First-principles data

crystal & system & functional & remark & alloy formation energy referenced to the corresponding Ga₂TeSe and Ga₂TeS sheets [meV/atom] \\
\hline
Ga₆SSe₂Te₃ & 2D sheet & PET-MAD-S 1.6 (machine-learned potential) & doubtful: the cell and its end members may not have kept one structure & -0.606 \\